* TiTaC2 (space group P4/mmm), neutral C vacancy: r2SCAN with the RPA's correction vacancy formation energy for the most electronegative species with RPA correction 0.71 eV
* ZrTa5C6 (space group C2/m), neutral C vacancy: r2SCAN with the RPA's correction vacancy formation energy for the most electronegative species with RPA correction 0.84 eV
* zircon-type YAsO₄ (space group I4₁/amd, No. 141), neutral O vacancy defect (Vac_O): r2SCAN with the RPA's correction vacancy formation energy for the most electronegative species with RPA correction 3.32 eV
* rutile SnO2 (space group P42/mnm), neutral O vacancy: r2SCAN with the RPA's correction vacancy formation energy for the most electronegative species with RPA correction 4.90 eV
* tetragonal HfTi₄N₄ (space group I4/m, No. 87), neutral N vacancy defect (Vac_N): r2SCAN with the RPA's correction vacancy formation energy for the most electronegative species with RPA correction 3.22 eV